First-principles data

TlTbS2 (P63/mmc) was studied in r2SCAN+rVV10 (remark: 4f moments left out), where its magnetic moment equals 0.00 μB per atom.
the CaIn2Se4 (1 2 1) surface (Fddd) was studied in r2SCAN+rVV10, where its surface energy γ equals 0.50 J m⁻².
Within DFT (r2SCAN), Ac2AsS (R-3m) is found to have a bulk modulus B of 69 GPa.
Bi5Ti2Ta15Nb2O54 (P1) was studied in r2SCANh, where its ΔHf equals -2.81 eV/atom.
Within DFT (r2SCAN), the Zn4O(BO3)2 (1 0 0) surface (F4132) (remark: may be polar) is found to have a surface energy γ of 1.31 J m⁻².
Within DFT (r2SCAN), neutral v_O in gurimite (Ba3V2O8) is found to have a change in total supercell magnetisation on introducing a vacancy of 0.00 μB.
Within hybrid DFT (HSE06), Sm2MgPdO6 (P21/c) (remark: 4f levels left out) is found to have a theoretical E_gap of 3.42 eV.
Within DD-RSH-CAM with r2SCAN's spin-orbit coupling, Cs3Bi7O9Te3 (P63cm) is found to have a theoretical E_gap of 2.68 eV.
Ag2Cd2AlV3O12 (Cc) was studied in DFT-PBEsol, where its modulus of rigidity (G) equals 25 GPa and its modulus of elasticity equals 69 GPa.
MgPt (R-3m) was studied in DFT (r2SCAN), where its bulk modulus B equals 130 GPa.
Zn4AlAsS4 (I-4) was studied in hybrid DFT (HSE06), where its theoretical smallest direct band-gap energy Eg,dir equals 2.87 eV.
Within DFT (r2SCAN), the SrBiZnVO6 (2 1 0) surface (Pnma) is found to have a surface energy γ of 0.76 J m⁻².